Computed values

Compound  Space group  Functional  Remark  net magnetization [μ_B/atom]
NaAlTe<sub>2</sub>  C2/m  r²SCAN  -  0.00
Cu2FeAlS4  I-42m  r²SCAN  -  0.00
CaVO<sub>3</sub>F  Pcca  r²SCAN  -  0.00
BiIrO<sub>3</sub>  Pn-3  r2SCAN+rVV10  -  0.00
ZnSc2CrO6  Ibca  r2SCAN+U  the magnetic order is undecided  0.20
AgZn<sub>2</sub>InSe<sub>4</sub>  P-3m1  HSEsol  -  0.00
LiY2CoC2  P42/mnm  r²SCAN  -  0.32
Si<sub>2</sub>Sb<sub>3</sub>  P-1  r2SCAN+rVV10  -  0.00